Simulation summary

Crystal & Space group & System & Theory & Remark & Principal ²⁹Si hyperfine value (smallest in size) [MHz] & Principal ²⁹Si hyperfine value (middle in size) [MHz] & Principal ²⁹Si hyperfine value (largest in size) [MHz] \\
\hline
4H-silicon carbide & - & substitutional calcium on the silicon site, 4H polytype, charge 0, spin 1, on the quasi-cubic site of Si, about Cs symmetry, nucleus: Si with 4 C at 1.87 to 1.89 Å, 4.49 Å from the atom with the most spin, mean of 2 alike & HSE & the isotropic part lacks core polarization & -3.45 & -3.55 & -6.64 \\
c-silicon & - & copper interstitial defect, charge 0, spin 1/2, about Td symmetry, nucleus: Si with 4 Si at 2.36 Å, 7.09 Å from the atom with the most spin, mean of 4 alike & HSE & probably depends on the cell's size; rough, as it's sensitive to the k-mesh; the isotropic part lacks core polarization & -6.55 & -6.55 & -6.75 \\
beta-silicon nitride & - & substitutional hafnium on the silicon site neighboring substitutional phosphorus on the silicon site, charge 0, spin 1/2, about C1 symmetry, nucleus: Si with 4 N at 1.73 to 1.74 Å, 4.61 Å from the atom with the most spin & HSE & this charge is never the stable one; the isotropic part lacks core polarization & -58.2 & -58.5 & -70.1 \\
alpha-quartz SiO2 & P3221 & Cd on Si's site, charge +1, spin 3/2, about C1 symmetry, nucleus: Si with 4 O at 1.59 to 1.66 Å, 3.78 Å from the atom with the most spin & HSE & a lower, rearranged state exists; the isotropic part lacks core polarization & 10.8 & 12.0 & 12.3 \\